Calculated properties

Within rev-vdW-DF2, the decomposition of surface-bound WO₃ to surface-bound WO₂ and oxygen adatom on W(110) (remark: this method puts whole depositions too far uphill) is found to have a reaction energy at infinite separation of the adsorbed species of -1.05 eV.